{"compound": "Ag₃InCl₈", "space_group": "C2/m", "method": "r2SCAN+rVV10", "theoretical energy band gap of an isolated layer [eV]": 0.00}
{"compound": "Cd₃MnCl₈", "space_group": "R3̄m", "method": "r2SCAN+U+rVV10", "theoretical energy band gap of an isolated layer [eV]": 4.01}
{"compound": "Ba₈SrAu₆", "space_group": "R3̄", "method": "r2SCAN+rVV10", "theoretical energy band gap of an isolated layer [eV]": 0.00}
{"compound": "Ag₂WSe₄", "space_group": "I4̄2m", "method": "HSE", "theoretical energy band gap of an isolated layer [eV]": 1.87}
{"compound": "SnSe₂", "space_group": "P6₃mc", "method": "HSE", "theoretical energy band gap of an isolated layer [eV]": 1.47}
{"compound": "ordered Hf₀.₅Ti₀.₅S₂", "space_group": "C2/m", "method": "HSE", "theoretical energy band gap of an isolated layer [eV]": 1.27}
{"compound": "SrTe₂F₁₀", "space_group": "C2/c", "method": "HSE", "theoretical energy band gap of an isolated layer [eV]": 6.93}
{"compound": "LaAsOSe₂", "space_group": "P4/nmm", "method": "HSE", "theoretical energy band gap of an isolated layer [eV]": 0.39}
{"compound": "BiCdI", "space_group": "P2₁/m", "method": "r2SCAN+rVV10", "theoretical energy band gap of an isolated layer [eV]": 2.01, "theoretical monolayer band gap with spin-orbit coupling [eV]": 1.29}
{"compound": "GaAsS₄", "space_group": "P2₁/c", "method": "HSE", "theoretical energy band gap of an isolated layer [eV]": 2.97}
{"compound": "Na₂MoO₂F₄·H₂O", "space_group": "P2₁2₁2₁", "method": "r2SCAN+rVV10", "theoretical energy band gap of an isolated layer [eV]": 4.09, "theoretical minimum vertical band gap of the free-standing layer [eV]": 4.11}
{"compound": "InSe₃", "space_group": "P1", "method": "HSE", "theoretical energy band gap of an isolated layer [eV]": 0.94}
{"compound": "Ni₃(PO₄)₂·8H₂O", "space_group": "C2/m", "method": "HSE", "theoretical energy band gap of an isolated layer [eV]": 4.69}
{"compound": "MoSe₂", "space_group": "P6̄m2", "method": "HSE", "theoretical energy band gap of an isolated layer [eV]": 1.91}
{"compound": "PbHfI₆", "space_group": "C2/m", "method": "r2SCAN+rVV10", "theoretical energy band gap of an isolated layer [eV]": 2.41, "theoretical monolayer band gap with spin-orbit coupling [eV]": 1.98}
{"compound": "C₂₀H₁₂Cd₃N₁₄S₆", "space_group": "P1̄", "method": "HSE", "theoretical energy band gap of an isolated layer [eV]": 3.21}
{"compound": "Na₂Hf(OH)₆", "space_group": "R3̄", "method": "r2SCAN+rVV10", "theoretical energy band gap of an isolated layer [eV]": 4.94, "theoretical monolayer band gap with spin-orbit coupling [eV]": 4.90}
{"compound": "ScCrO2Cl2", "space_group": "Pmm2", "method": "HSE", "theoretical energy band gap of an isolated layer [eV]": 3.65}
{"compound": "KGeH", "space_group": "P21/m", "method": "r2SCAN+rVV10", "theoretical energy band gap of an isolated layer [eV]": 0.72, "theoretical minimum vertical band gap of the free-standing layer [eV]": 1.31}
{"compound": "VTe₄", "space_group": "P4/nbm", "method": "r2SCAN+rVV10", "theoretical energy band gap of an isolated layer [eV]": 0.00}
{"compound": "KLiPbSe₂", "space_group": "C2/m", "method": "HSE", "theoretical energy band gap of an isolated layer [eV]": 2.57}
{"compound": "BiICl₄", "space_group": "C2/c", "method": "HSE", "theoretical energy band gap of an isolated layer [eV]": 3.35}
{"compound": "CeTe₃", "space_group": "Cmcm", "method": "r2SCAN+rVV10", "theoretical energy band gap of an isolated layer [eV]": 0.00}
{"compound": "TaO₂Br", "space_group": "Cmcm", "method": "HSE", "theoretical energy band gap of an isolated layer [eV]": 2.85}
{"compound": "ZrSnBr₆", "space_group": "C2/m", "method": "HSE", "theoretical energy band gap of an isolated layer [eV]": 2.62}
{"compound": "Na₂CeI₆", "space_group": "R3̄", "method": "HSE", "theoretical energy band gap of an isolated layer [eV]": 2.06}
{"compound": "ZnTe", "space_group": "P3̄m1", "method": "HSE", "theoretical energy band gap of an isolated layer [eV]": 1.94}
{"compound": "HfS₂Br₂", "space_group": "P1̄", "method": "HSE", "theoretical energy band gap of an isolated layer [eV]": 2.80}
{"compound": "CeSiI", "space_group": "P-3m1", "method": "r2SCAN+rVV10", "theoretical energy band gap of an isolated layer [eV]": 0.00}
{"compound": "ZrVS4", "space_group": "C2/m", "method": "r2SCAN+rVV10", "theoretical energy band gap of an isolated layer [eV]": 0.00}
{"compound": "InSbSe₃", "space_group": "Cmc2₁", "method": "HSE", "theoretical energy band gap of an isolated layer [eV]": 0.83}
{"compound": "MnBrF", "space_group": "P2₁/m", "method": "HSE", "theoretical energy band gap of an isolated layer [eV]": 4.91}